Calculated properties

crystal, symmetry, case, theory, remark, result
AlAs, F-43m, "substitutional Mn on the Al site at the As-core 90° Shockley partial, Burgers vector 1/6⟨112⟩, line along ⟨110⟩, glide plane (111), core structure: glide set, with the double-period reconstruction, one defect per 16.1 Å of line", r2SCAN meta-GGA, -, "nearest-neighbour distance of Mn in the bulk, charge state -1 2.51 Å; q_Löwdin(Mn), bulk, defect charge -1 1.09 e; Hirshfeld-projected atomic moment of manganese in the bulk for defect charge -1 4.40 μ_B"
corundum (Al2O3), -, "Ca_Al–Cu_i pair, charge +2, spin 1, about C1 symmetry, nucleus: O with 4 Al at 1.90 to 2.14 Å and 1 Cu at 1.92 Å, 1.92 Å from the atom with the most spin", r²SCAN on HSE06 geometries, -, nuclear quadrupole coupling constant of ¹⁷O -3.06 MHz; spin density integrated over the atom's Voronoi cell 0.153 electrons
Ta2N, P-31m, "S migration by the interstitial mechanism, at rest S takes a site of N and pushes that atom out, in the slowest direction, along [001]", r²SCAN+rVV10 + harmonic transition-state theory on rescaled r²SCAN geometries and vibrations, "not checked against measurements; the lowest interstitial has a host atom off its site, which may take a high barrier to reach; in the undisturbed crystal it would dissolve less, bind to vacancies more strongly and perhaps move faster; one saddle of the network is mostly a move of host atoms, with an assumed prefactor; most of the impurity would be trapped at vacancies, so a measured diffusivity would be lower; reaching this path from the most stable site may cost more", common logarithm of the diffusion constant in m² s⁻¹ at 100 °C -48.8; common logarithm of the diffusion constant in m² s⁻¹ at 400 °C -29.8; common logarithm of the diffusion constant in m² s⁻¹ at 800 °C -21.1; activation energy for diffusion from the Arrhenius slope at 400 °C 3.14 eV; log10 of the diffusion pre-exponential factor D_0 (m²/s) at 400 °C -6.3
reaction IrCp(CO)2(g) + 11/4 O3(g) → Ir(s) + 3/4 CpH(g) + 5/4 CO2(g) + 2 CO(g) + 11/4 O2(g) + 1/4 H2O(g), -, -, rev-vdW-DF2, "this method missed its lab check, putting depositions too far uphill", "electronic energy change of the reaction, ΔE -8.13 eV; reaction Gibbs energy at 200 °C with all gaseous species at partial pressures of 1 bar -10.42 eV; reaction Gibbs energy at 300 °C with all gaseous species at partial pressures of 1 bar -10.89 eV; reaction Gibbs energy at 400 °C with all gaseous species at partial pressures of 1 bar -11.34 eV"
Mo3Si, Pm-3n, "Br bound to the Mo vacancy, 6 Mo and 3 Si around the Br atom, energy to form the vacancy counted, Br2 gas as the Br source, removed Mo placed in a pure Mo reservoir", RPBE on rescaled r²SCAN geometries, not checked against measurements, solution energy without ZPE correction 5.01 eV; zero-point-corrected dissolution energy (zero-point term from r²SCAN) 5.03 eV
monoclinic ZrO2, -, "Be_Zr defect, net spin moment: 0 μB for charge 0, 1 μB for charge -1, metastable defect configuration for charge -1", HISS, it has rearranged away from the named sites; the same atoms are lower as another defect; one charge is never the lowest (negative U); this method missed its lab check, charge-state transition level (0/−1) referenced to the VBM 2.56 eV; charge-state transition level (0/−1) under the CBM 3.58 eV
Mn in place of Ni at the NiAl(110)/2L graphene coincidence interface, -, "substitution at the most open Ni site, coverage one solute per 1.04 nm², 9:20 surface-cell coincidence, twist 30°, graphene strained 0.8%/-1.2%", r²SCAN+rVV10, "not checked against measurements; an idealized interface, with no sites tried inside the graphene", "solute binding energy relative to a substitutional site in bulk NiAl, negative if bound -0.65 eV"
acac adlayer on the Al-terminated (100) surface of NiAl, -, "1.49 nm² cell, acac: acetylacetonate", RPBE//rev-vdW-DF2, not checked against measurements, "mean formation energy per adsorbate at 0.7 per nm², referenced to CH4(g), H2O(g) and H2(g) 4.11 eV; mean formation energy per adsorbate at 1.3 per nm², referenced to CH4(g), H2O(g) and H2(g) 4.04 eV; mean formation energy per adsorbate at 2.0 per nm², referenced to CH4(g), H2O(g) and H2(g) 4.12 eV; mean formation energy per adsorbate at 2.7 per nm², referenced to CH4(g), H2O(g) and H2(g) 4.25 eV; mean formation energy per adsorbate at 3.3 per nm², referenced to CH4(g), H2O(g) and H2(g) 4.73 eV"
pristine Pt(111), -, "ordered monolayer of the thiol C6H5F9S (R-SH → RS* + ½ H2, R = 1H,1H,2H,2H-perfluorohexyl)", rev-vdW-DF2, this kind of calculation missed its lab check, "optimal packing density among 2.5, 3 and 3.75 (lowest energy per molecule) 2.50 molecules/nm²"
As2Se3, C2/m, "K_As defect, Wyckoff position 4i, 3-fold coordinated by Se, average bond length 2.47 Å", r²SCAN+rVV10, -, Bader charge of the K atom in charge state 0 0.78 e; Bader charge of the K atom in charge state -2 0.75 e
hydrolysis of the Si-Si bond in Si(SiH3)(OH)2-SiH3 (a cluster model of silicon) in aqueous solution, -, "1 further explicit water, in pure water, an alternative to the lowest path found, direct path with no adduct", r²SCAN-D4/SMD//B3LYP-D4, this method missed its lab check, maximum Gibbs energy rise from the reactants or any minimum to a later transition state at 25 °C 111.3 kJ/mol
baddeleyite-type HfO2, -, "Al_Hf–In_Hf pair, charge -2, atom: Al with 6 O at 1.85 to 2.12 Å, part of the defect", HSE06 ΔSCF on r²SCAN geometries, "such values missed their lab check, which had only other elements", Al 2p core-level binding energy shift relative to substitutional Al on the Hf site in charge state -1 -0.41 eV
Mo, Im-3m, "free-standing [100] nanowire (d = 1.95 nm), 60 atoms/cell, 300 K, I ∥ wire axis", r2SCAN meta-GGA, not checked against measurements, ballistic conductance G with a rigid -0.2 eV shift of the Fermi level 33.0 G₀; ballistic conductance G with a rigid -0.1 eV shift of the Fermi level 34.2 G₀; ballistic conductance G with a rigid +0.1 eV shift of the Fermi level 27.6 G₀; ballistic conductance G with a rigid +0.2 eV shift of the Fermi level 35.1 G₀
surface step Si2Cl6* → SiCl2SiCl3* + Cl* on the Ni termination of δ-Ni2Si(100) (cell axes b < a < c) covered beforehand with 1.9 PF3 per nm², -, A = 1.05 nm², rev-vdW-DF2, this method missed its lab check on clean surfaces' barriers; any barrier to entering the layer is left out, transition-state energy relative to the gas-phase reactant -0.80 eV
clean (001)-oriented C54 TiSi2 surface, -, "Br atom (in Br2Si; bonded to Si, and to Ti of the surface; one of 2 alike) of reacted SiBr4 (split into Br2Si (on Si and Ti) and 2 × Br (on Ti)), 0.64 nm⁻² coverage", RPBE ΔSCF on r²SCAN+rVV10 geometries, "its lab check passed, but had no case like this; the thin slab distorts; the surface is metastable, as it has a lower form; other products may be lower", "E_B(Br 3d5/2) (E_F = 0, calibrated to one experimental line) 69.52 eV"
clean Co(0001) surface after uptake of 4.8 Cl atoms/nm², -, "removal of one surface atom as CoCl3(g), cell area 0.63 nm²", r²SCAN+rVV10, not checked against measurements; an upper bound, "energy cost of removal at the easiest site found, with any ligands abstracted from the surface 6.99 eV"